Computed values

Task: estimate the r2SCAN+rVV10 result for the reaction GeH3* → GeH2* + H* (decomposition of an adsorbed fragment; the group's H moves to a surface Ge atom that is three or more bonds from its site, and its Ge atom bonds to a surface Ge atom that is two bonds from its site) at the two atoms of one dimer (Ge-GeH3 and Sn-H) on otherwise clean Ge(001)-(2×1) surface (2.56 nm² cell) (remark: this method missed its lab check on barriers; a lower path may exist; the saddle covers only part of the step).
Answer: activation barrier 1.19 eV

Task: estimate the r2SCAN-D4//PBE0-D3(BJ) result for the gas-phase reaction TiMe4 + NH3 → TiMe3(NH2) + CH4 (remark: not checked against measurements).
Answer: reaction enthalpy at 298 K -112.3 kJ/mol

Q: What does scalar-relativistic Hartree-Fock give for the isolated neutral Mo–Re diatomic system (lowest electronic state found, relative to the separate atoms) (remark: not checked against measurements)?
A: The interaction energy (0.8 Å apart) is 638.6 eV, the interaction energy (0.9 Å apart) is 378.4 eV and the interaction energy (1 Å apart) is 226.5 eV.

Q: What does scalar-relativistic r2SCAN give for an isolated pair of neutral He and Rb atoms (lowest electronic state found, spin-unrestricted)?
A: The net number of unpaired spins (1.3 Å apart) is 1, the net number of unpaired spins (1.4 Å apart) is 1, the net number of unpaired spins (1.5 Å apart) is 1, the net number of unpaired spins (1.6 Å apart) is 1, the net number of unpaired spins (1.8 Å apart) is 1 and the net number of unpaired spins (2 Å apart) is 1.

Task: estimate the r2SCAN+rVV10 result for the reaction OH* + OctPO3H2 → C8H18O3P* + H2O (OctPO3H2 = octylphosphonic acid) on methylated amorphous SiO2 (a model of SiOCH), with 2.8 Si-CH3 and 1.4 OH per nm² (2.90 nm² cell) (remark: one patch of a glass that a learned potential made; the slab may have a lower form).
Answer: Bader charge of the reacting Si atom at the transition state 3.35 e and Bader charge of the reacting H atom at the transition state 0.65 e

Q: What does harmonic transition-state theory on r2SCAN+rVV10//rev-vdW-DF2 give for the β-Mo$_2$N(001) surface reaction Mo(NH)(OH)(ad) + H(ad) → Mo(NH)(ad) + H$_2$O(ad) (Mo/N termination) (remark: the same calculation in rev-vdW-DF2 missed its lab check on barriers; probably too high; only an estimate, as no saddle converged)?
A: The log10 of the forward rate constant in s⁻¹ (200 °C, per site at unit coverages) is -16.7, the log10 of the forward rate constant in s⁻¹ (300 °C, per site at unit coverages) is -10.9 and the log10 of the forward rate constant in s⁻¹ (400 °C, per site at unit coverages) is -6.9.

Task: estimate the rev-vdW-DF2 result for the band of the antisymmetric Si-N stretch of NH bonded to two Si (mixed with the bend of NH bonded to two Si; motion of the slab's own bonds; 9 modes per cell) on (0001)-oriented β-Si$_3$N$_4$ with 6.0 NH$_2$ and 6.0 NH surface species per nm² (1.5 nm² cell) (remark: such values missed their lab check in r2SCAN+rVV10).
Answer: harmonic wavenumber (intensity-weighted mean) 931 cm-1

Task: estimate the transition-state theory on r2SCAN+rVV10 result for the reaction Si-N + H2O → Si-OH + H-N of one molecule with one Si-N bond in silicon-rich hydrogenated amorphous silicon nitride (SiN:H) with 13% H (modelled as Si52N56H16) (at one 1.81 Å bond picked for a low product, with the attacked Si bonded to 1 H, 2 N and 1 Si, and the leaving N to 3 Si at angles of 107° and 133° to the bond) (remark: not checked against measurements; the glass is a bond-switching model; may be several orders of magnitude too high; includes a lasting rearrangement of the glass; no tunnelling or back reaction).
Answer: log10 of the rate per bond in s⁻¹ (in equilibrium with the gas at 1 bar, 25 °C) -4.7

Q: What does optB88-vdW//rev-vdW-DF2 give for C$_2$H$_4$_ads → 2 CH$_2$_ads on IrSi(011) (Si-term., b < a < c) (remark: the same calculation in rev-vdW-DF2 missed its lab check)?
A: The activation barrier from the adsorbed reactant is 1.52 eV and the energy of the transition state relative to the gas-phase reactant is 0.44 eV.

Q: What does r2SCAN ΔSCF on r2SCAN+rVV10 geometries give for an O atom (bonded to H and C) of gaseous 1-methoxy-2-methyl-2-propanol (Hmmp) (isolated molecule)?
A: The core-level O 1s binding energy (from the vacuum level, calibrated to one measured line) is 538.05 eV, the core-level O 1s binding-energy shift (relative to O bonded to 2 H in gaseous H2O) is -1.85 eV, the initial-state part of the O 1s shift (relative to O bonded to 2 H in gaseous H2O) is -0.46 eV and the final-state (screening) part of the O 1s shift (relative to O bonded to 2 H in gaseous H2O) is -1.39 eV.

Task: estimate the ωB97M-V//ωB97X-D3(BJ) result for the gas-phase dissociative electron attachment e⁻ + MoCpF2 → MoCpF + F⁻ (remark: not checked against measurements; a ground state's spin is unsure).
Answer: thermochemical threshold energy at 0 K 1.48 eV

Q: What does rev-vdW-DF2 give for the reaction Ti(CH3)Cl3* → TiCl3* + CH3* on Si-terminated C49-TiSi2(021) (axes a < c < b) (remark: this method missed its lab check; DFT didn't follow the whole path)?
A: The activation barrier from the adsorbed reactant is 0.43 eV and the energy of the transition state relative to the gas-phase reactant is -0.02 eV.